Calculated properties

At the AM05 level, Nb₄AsP₃ (Cm) shows a density of states within about 0.4 eV of the Fermi level of 0.279 states/eV per atom.
At the HSE06 level, the Ni-Pt-Fe compound NiPt₅Fe₂ (I4/mmm) shows a magnetic moment of 1.38 μB per atom.
At the r²SCAN level, RuCuGaAl (F-43m) (on the lattice of RuPdGaAl) shows a density of states within about 0.2 eV of the Fermi level of 0.429 states/eV per atom, a mean Fermi velocity of 6.654 10⁵ m/s, a Drude plasma energy (mean over directions) of 6.408 eV and a resistivity times mean free path, ρλ (mean over directions) of 9.057 10⁻¹⁶ Ω m².
At the PBEsol level, L12-ordered CoPt₃ (strained +2.4% in shear between [110] and [001]) shows a lowest optical phonon at the zone centre (negative if imaginary) of 116.4 cm⁻¹.